First-principles data

FrAg(NO3)2 in C2/m, #12 by r2SCAN => mean atoms-in-molecules (AIM) charge on Fr 0.95 e, mean atoms-in-molecules (AIM) charge on Ag 0.74 e, mean atoms-in-molecules (AIM) charge on N 0.89 e, mean atoms-in-molecules (AIM) charge on O -0.58 e
mercury dibromide in P-3m1, #164 by r2SCAN+rVV10 => calculated lowest direct bandgap including spin-orbit interaction 2.04 eV; vs measured: HgBr2 (Cmc21): band gap = 3.6 eV
Rb8CmO6 in P-1, #2 by r2SCAN+rVV10 shifted to the HSE06 gap => long-wavelength refractive index 1.91, high-frequency relative permittivity 3.65, index of refraction at 589 nm 1.97, birefringence in the long-wavelength limit 0.150, Δn(589 nm) 0.184, direct absorption onset at α = 1 μm⁻¹ 1.77 eV
ScHfIr4Si2 in Amm2 by r2SCAN => reflectance at 450 nm 49 %, reflectance at 550 nm 49 %, reflectance at 633 nm 44 %, reflectance at 650 nm 43 %